With harmonic transition-state theory on r²SCAN+rVV10//rev-vdW-DF2, we obtain for Nb(CH3)3Cl2* + H* → Nb(CH3)2Cl2* + CH4* on Si-terminated NbSi2(10-12) (remark: the same calculation in rev-vdW-DF2 missed its lab check on barriers; the surface itself rearranges) a lg(k_rev/s⁻¹) at 300 °C, site-normalised, unit coverages of -8.4.